Calculated properties

- bare Al(111), ordered monolayer of the alcohol C18H38O (R-OH → RO* + ½ H2, R = octadecyl), 4.84 molecules per nm², 1 per cell: rev-vdW-DF2 number of gauche torsions along the tails, N_g 0 per cell, avg. no. of bonds to substrate 2 per molecule, average O–Al bond length (molecule–surface) 1.95 angstrom
- complex of one oxygen vacancy and 2 hydrogen atoms near the interface of orthorhombic-phase Hf0.5Zr0.5O2(100) on amorphous SiO2, at a depth of 3.0 Å in orthorhombic Hf0.5Zr0.5O2, measured from interface 1: r²SCAN (remark: one site in one model; a nearby site is lower; a lower state of another sort isn't counted; the passivant doesn't stay bonded at the defect; its depth differs with its charge; not checked against measurements) binding energy (positive if bound) relative to 2 separate atoms of interstitial H 6.2 Å into the orthorhombic Hf0.5Zr0.5O2 (Fermi level at the VBM of orthorhombic Hf0.5Zr0.5O2) 0.03 eV
- OH-terminated amorphous SiO2 (4.1 OH nm⁻²), band of the O-H stretch of hydrogen-bonded OH bonded to Si (the 2nd highest in wavenumber of 3 such; one mode per cell) at the reacting site after the step O-H* + SiMe3(OMe) → O-SiMe2(OMe)* + CH4, cell area 1.5 nm²: PBEsol (remark: one small patch, and a learned potential made the glass; the product may have lower forms) mean bond distance of the stretching bonds 1.007 angstrom
- orthorhombic HfO2 in Pca21, indium on the hafnium site, charge 0, spin 1/2, about C1 symmetry, nucleus: In with 7 O at 2.07 to 2.47 Å, part of the defect, 2.47 Å from the atom with the most spin: HSE06 (remark: a lower, rearranged state exists; the electron may be partly the host's own; the isotropic part lacks core polarization) A_iso(¹¹⁵In) -101 MHz, anisotropic ¹¹⁵In hyperfine interaction constant b (A∥ = a + 2b) 2.46 MHz